Simulation summary

## zinc-blende GeSi (space group F-43m), Sr on Si's site
DD-RSH-CAM results
distance between Sr and its nearest neighbor Ge in the -2 charge state: 2.81 Å
displacement of Sr from the lattice site in charge state -2: 1.21 Å